Computed values

At the r2SCAN+rVV10 level, a surface O atom (bonded to Si, and to Hf of the adsorbate; 0.3 Å below the adsorbate-free surface's top heavy atom) beside the adsorbed product of the step O-Hf(NEtMe)3* + MeNH2 → O-Hf(NHMe)(NEtMe)2* + HNEtMe (earlier: Hf(NEtMe)4 binds at O-H and loses NEtMe as HNEtMe) on α-cristobalite SiO2(101) with 4.9 single silanols per nm² (coverage 0.61 per nm²) (remark: the product may have lower forms) shows an internuclear distance of the oxygen-silicon bond of 1.59 Å and an oxygen–hafnium bond distance to the adsorbate of 1.98 Å. According to rev-vdW-DF2 on r2SCAN+rVV10 geometries, the reaction Si-C + CH3OH → Si-OCH3 + H-C of one molecule with one Si-C bond in amorphous hydrogenated silicon carbonitride (a-SiCN:H) containing 39 at.% hydrogen (Si36N22C28H54 model) (representative scissile bond of 1.9 Å, attacked Si center bearing 1 N and 3 C, departing C bearing 1 H and 3 Si, angled 104°, 110° and 121° from that bond) (remark: barely checked against measurements; the glass is a bond-switching model; probably about 0.2 eV too low, to judge by coupled cluster on molecules) has an E(TS) − E(free molecule) − E(empty glass) of 2.63 eV and an activation energy E_a from the lowest-energy pre-reaction state at the bond of 3.14 eV. At the r2SCAN+rVV10 level, wurtzite GaN with In on 16.7% of the cation sites ((0001) film at +3% biaxial strain, one quasi-random Ga40In8N48 cell) (remark: not checked against measurements) shows a cell length a of 3.333 Å and a unit-cell dimension along the c axis of 5.173 Å. At the rev-vdW-DF2 level, bond cleavage in adsorbed SiHCl yielding SiH* + Cl* on the Mo/Si termination of tetragonal MoSi2(110) (remark: this method missed its lab check) shows a transition-state energy relative to the adsorbed reactant of 0.09 eV.